Computed values

1. CuZn2Te2I [P3m1]: DFT-r2SCAN B0 46 GPa
2. Ag3 Au1 Cu8 O6 [C2/m]: r2SCAN+U formation energy per atom -0.5 eV per atom
3. Al2 As1 Bi3 Ga1 In1 [Pmm2]: DFT-r2SCAN calculated bandgap 0.0 eV
4. Bi3 Ir3 Ti1 Zr2 [I4̄m2]: DFT-r2SCAN magnetic moment per atom 0.0 μB/atom
5. Ge3 Ru4 Sn1 [R3], carriers: holes, per-atom: 0.1: DFT-r2SCAN r2SCAN superconducting transition temperature at a doping of 0.1 holes per atom 0.0 K, Tc (anisotropic, r2SCAN, 0.1 holes/atom) 0.0 K, r2SCAN electron-phonon coupling constant λ at a doping of 0.1 holes per atom 0.19, logarithmic average frequency of the Eliashberg function α²F(ω) from r2SCAN with 0.1 doped holes per atom 17.4 meV
6. Ba1 Hg1 Sn1 Sr1 [P4/nmm], (100) face: DFT-r2SCAN surface energy per unit area 0.6 J/m²
7. Mo3 N4 Ta3 [Cm]: DFT-r2SCAN calculated bandgap 0.0 eV
8. B1 C5 Cs1 [P6̄m2]: G₀W₀@r2SCAN, with spin-orbit coupling where it matters, averaged at 300 K, over all directions mean effective mass of conduction electrons from one-shot GW 0.51 m₀
9. BeSiN2 [Pca21], (110) surface: r2SCAN+rVV10 surface energy per unit area 2.7 J/m²
10. ThNiSn [F-43m]: DFT-r2SCAN B0 105 GPa
11. Al1 N5 Ti4 [I4/mmm]: DFT-r2SCAN density 5.16 g/cm^3, ΔE vs. competing phases 89 meV/atom, energy of cohesion 6.42 eV per atom, total DOS at the Fermi energy 0.40 per eV per atom
12. Ge1 Si1 [P2₁], (001) face: DFT-r2SCAN ionization potential (IP) 5.0 eV
13. rubidium auride [Fm3̄m]: DFT-r2SCAN calculated Kane parameter Ep for the transition across the lowest direct bandgap 3.88 eV
14. Ba3 H6 O1 Ru1 [P4/mbm]: DFT-r2SCAN magnetic moment per atom 0.0 μB/atom
15. Ir3 Te8 [P2/m]: vdW-DF-cx formation energy per atom -0.2 eV per atom
16. Al3 La3 Li1 Se14 Y3 [P3], (112̄1) face: r2SCAN+rVV10 surface energy per unit area 0.7 J/m²